Computed values

1. monoclinic Bi2CrSbS6 [P21/m]: r²SCAN (remark: the magnetic order is undecided) maximum on-site magnetic moment 2.79 μB, μ_0M_s 0.14 T, FM stabilisation energy against the most favourable competing order 0.0 meV per magnetic atom
2. monoclinic SnTeO4 [C2]: r²SCAN+rVV10 ΔHf -1.5 eV per atom
3. trigonal Ba2FeCrO5 [P-3m1]: r²SCAN+U maximum on-site magnetic moment 3.64 μB, μ_0M_s 0.00 T, FM stabilisation energy against the most favourable competing order -140 meV per magnetic atom
4. hexagonal CrZn2 [P63/mmc]: r²SCAN cell volume per atom 14 Å³ per atom